First-principles data

Compound & Symmetry & Case & Functional & Result \\
\hline
HP-LaPdSn & - & +3% [11-20] uniaxial strain & WC & density of states within about 0.2 eV of the Fermi level 0.299 states/eV per atom \\
CaAgGaTe3 & Cm & - & HSE06 & calculated smallest direct gap 1.061 eV \\